DFT results

Task: estimate the r2SCAN+rVV10 result for the reaction Ge-H* + TiCl4 → Ge-TiCl3* + HCl (ligand exchange on a hydrogen-ended surface) on Ge(100) (2×1) surface with two H per dimer, one on each dimer atom (1.28 nm² cell).
Answer: Ti-Ge internuclear distance across the new bond in the optimized product structure 2.54 Å